Simulation summary

- Pd at the Σ27 (115)[1-10] symmetric tilt grain boundary in fcc Cu, one solute atom per 1.00 nm²: PBEsol (remark: the same calculation in r2SCAN missed its lab check) lowest segregation energy, referenced to a substitutional site in bulk Cu (negative values favour segregation) -0.30 eV